Calculated properties

We ran HSE06 on Fr₂KGdCl₆ (Fm3̄m, #225) and found that its computed least direct gap is 6.35 eV and its computed band gap with spin-orbit coupling is 6.21 eV.

We ran r²SCAN on phospham (P2/c, #13) and found that its bulk modulus is 61 GPa.

We ran r²SCAN+rVV10 on CuMnP2Se6 (C2) and found that its field gradient Vzz (Cu) is 3.79 ×10²¹ V/m², its field gradient's asymmetry (Cu) is 0.01, its quadrupole coupling size (Cu) is 20.2 MHz, its highest NQR line (Cu) is 10.1 MHz, its field gradient Vzz (Mn) is -1.12 ×10²¹ V/m² and its field gradient's asymmetry (Mn) is 0.45.

We ran r²SCAN+rVV10 on Ba₃Th₂HfAs₆ (C2/m, #12) and found that its mean Bader charge (Ba) is 1.30 e, its mean Bader charge (Th) is 2.01 e, its mean Bader charge (Hf) is 1.90 e and its mean Bader charge (As) is -1.64 e.